{"compound": "cubic SrCu₄In", "space_group": "#216", "system": "using the CaCu₄In cell parameters", "method": "r2SCAN", "electron-phonon interaction constant lambda": 0.292, "conduction-electron mean free path at room temperature [nm]": 9.091}
{"compound": "BiAsSe3", "space_group": "R3m", "system": "at 1 GPa", "method": "r2SCAN+D3(BJ)", "unit-cell parameter a [Å]": 3.933, "c-axis length [Å]": 28.17, "D_calc [g/cc]": 6.876, "⟨d_NN⟩ [Å]": 2.750, "minimum first-shell distance around Se [Å]": 2.646, "maximum first-shell bond length around selenium [Å]": 3.028}
{"compound": "tetragonal CaFe₂Al₃", "space_group": "#123", "system": "strained +3.38% in shear between [110] and [001]", "method": "r2SCAN+SOC", "magnetic moment [μ_B/atom]": 0.76}
{"compound": "tetragonal Nb₃In", "space_group": "#123", "method": "HISS", "electronic density of states near the Fermi level (within about 0.4 eV) [states/eV per atom]": 0.437}
{"compound": "monoclinic Ca₄Al₃CoO₁₀", "space_group": "#5", "method": "PBEsol", "electronic density of states near the Fermi level (within about 0.4 eV) [states/eV per atom]": 0.222, "spin polarization P close to the Fermi level [%]": -88.87, "maximum spin magnetic moment on a single atom [μ_B]": 1.559, "mixing enthalpy with respect to Ima2 Ca₂Al₂O₅ and Ima2 Ca₂Co₂O₅ [meV/atom]": 20.76}
{"compound": "orthorhombic Ca₂BiSb₂", "space_group": "#71", "method": "PBEsol", "θ_D from elastic constants [K]": 195.4}
{"compound": "cubic Zr₃CdC", "space_group": "#221", "method": "HSE06", "electronic density of states near the Fermi level (within about 0.2 eV) [states/eV per atom]": 0.415}
{"compound": "monoclinic Sr₃Al₂As₄", "space_group": "#15", "system": "under biaxial strain of -0.75% in the (100) plane", "method": "PBEsol", "softest optical mode frequency at q = 0 (negative if unstable) [cm^-1]": 55.22}
{"compound": "monoclinic Zn₂HfO₄", "space_group": "#12", "system": "under biaxial strain of -0.5% in the (010) plane", "method": "MACE-MPA-0+D3(BJ) (machine-learned potential)", "E_strain [meV/atom]": 0.421, "mean in-plane stress σ_∥ (positive = tensile) [GPa]": -1.054}
{"compound": "tetragonal LaMg₂Zn₂", "space_group": "#139", "method": "PBEsol", "remark": "without LO-TO splitting", "top zone-centre optical mode [cm^-1]": 269}
{"compound": "FeCoB", "space_group": "Ima2", "method": "TM", "calculated E_gap [eV]": 0.00}
{"compound": "rhombohedral SrCaBr₂", "space_group": "#166", "system": "-1.5% uniaxial strain parallel to [11̄00]", "method": "HSE06", "calculated E_gap [eV]": 0.00}
{"compound": "LaAuO", "space_group": "P4/nmm", "method": "mBEEF", "volume per atom [Å^3/atom]": 20.7}
{"compound": "cubic MgScZnNi", "space_group": "#216", "method": "HSE06", "volume per atom [Å^3/atom]": 16.3}
{"compound": "MgZrNi4", "space_group": "F-43m", "method": "LDA", "E_f [eV/atom]": -0.46}
{"compound": "Ba3In2O5Se", "space_group": "P4/mmm", "method": "HSE12s", "remark": "without LO-TO splitting", "top zone-centre optical mode [cm^-1]": 716}
{"compound": "trigonal CGe₇", "space_group": "#156", "method": "PBEsol", "electronic density of states near the Fermi level (within about 0.2 eV) [states/eV per atom]": 0.111, "G_VRH [GPa]": 49.10, "Young's modulus E in the Hill approximation [GPa]": 121.7, "elastic stiffness c11 [GPa]": 138.8, "elastic stiffness c12 [GPa]": 51.07, "elastic stiffness c13 [GPa]": 33.61}
{"compound": "tetragonal ZrTi₂Mo", "space_group": "#123", "method": "PET-OMat-S (machine-learned potential)", "volume per atom [Å^3/atom]": 18.2}
{"compound": "monoclinic InAl₃N₄", "space_group": "#6", "system": "under biaxial strain of +1% in the (010) plane", "method": "PET-OMAD-S (machine-learned potential)", "E_strain [meV/atom]": 2.445, "mean in-plane stress σ_∥ (positive = tensile) [GPa]": 3.376}
{"compound": "trigonal Be₄CdZn₃Se₈", "space_group": "#156", "method": "PET-MAD-S 1.6 (machine-learned potential)", "remark": "without LO-TO splitting", "top zone-centre optical mode [cm^-1]": 550}
{"compound": "monoclinic In₂AlGaP₃As", "space_group": "#8", "system": "under biaxial strain of +0.5% in the (010) plane", "method": "DD-r2SCANH", "calculated minimum direct energy gap [eV]": 1.856}
{"compound": "cubic VMo", "space_group": "#221", "system": "superlattice with a 1 + 1 repeat", "method": "LDA", "volume per atom [Å^3/atom]": 13.7}
{"compound": "tetragonal K₂InF₅", "space_group": "#123", "method": "r2SCAN", "calculated E_gap [eV]": 5.57}
{"compound": "monoclinic RbNaCdO₂", "space_group": "#12", "method": "MVS", "calculated minimum direct energy gap [eV]": 1.972}